Computed values

* SiO2 (amorphous) with 2.1 × 10¹⁴ OSiMe3/cm² and 2.1 × 10¹⁴ OH/cm², etch step (*O)3Si(OSi(CH3)3) + HCl(g) → (*O)3SiCl + Si(CH3)3(OH)(g) (HCl replacing OSi(CH3)3), reacting Si initially has O nearest neighbors at 1.59, 1.61, 1.65 and 1.65 Å and loses its bond to the one at 1.59 Å, 1.45 nm² cell: r²SCAN+rVV10 (remark: this method missed its lab check on barriers; a higher saddle may lie on the way; one patch of a glass that a learned potential made; one site of one small amorphous model; the saddle covers only a later part of the step; the saddle covers only part of the step) reverse barrier from the adsorbed products 0.83 eV